First-principles data

crystal  symmetry  method  result
RbKRuCl6  P312  r²SCAN+rVV10  hole effective mass in the ab plane 17 m₀; hole effective mass along the c axis 42 m₀
ordered Cs0.5Rb2Na0.5Bi  P-6m2, no. 187  r²SCAN+rVV10  electron occupation of the 5p subshell per cesium atom 6.0; occupied Cs 5p band centre relative to EF -9.67 eV; electron occupation of the 4p subshell per rubidium atom 6.0; occupied Rb 4p band centre relative to EF -12.67 eV; electron occupation of the 6s subshell per bismuth atom 1.8; occupied Bi 6s band centre relative to EF -9.35 eV
Am(CO3)F  P-62m, no. 189  r²SCAN shifted to the HSE06 gap  n(E ⊥ c) at 589 nm 1.75; nc(589 nm) 1.97
RbAsSeO6  P312  r²SCAN shifted to the HSE06 gap  n(0) 1.75; high-frequency dielectric constant 3.05; refractive index at 589 nm 1.77; Δn(λ → ∞) 0.074; 589 nm birefringence 0.082; Vd 45
Rb3LiU3S8  R-3m  r²SCAN+rVV10  enthalpy of formation -1.70 eV/atom
calcium nickel boride Ca3Ni7B2  R-3m, no. 166  r2SCAN meta-GGA  average net Bader charge per Ca atom 1.28 e; average net Bader charge per Ni atom -0.46 e; average net Bader charge per B atom -0.31 e
intermetallic MnNi4Cu3  P2/c, no. 13  r2SCAN meta-GGA  worst-axis ρ0λ 11.7 ×10⁻¹⁶ Ω m²; spin polarization of the current 76 %
intermetallic Ta2MnCo  Fm-3m, no. 225  r2SCAN meta-GGA  magnetization 0.35 T; spin polarization at EF 33 %